ScMoF6 (space group P-6)
functional: r2SCAN meta-GGA
max. atomic moment: 1.45 μB
saturation magnetization: 0.00 T
ferromagnetic stabilization energy relative to the lowest competing magnetic order: -145 meV per magnetic atom